{"formula": "β-PdCu", "case": "ε_biax = -1.5% in the (110) plane", "xc": "MEAM (force field)", "strain energy per atom [meV atom⁻¹]": 4.918, "mean in-plane stress (negative in compression) [GPa]": -4.321}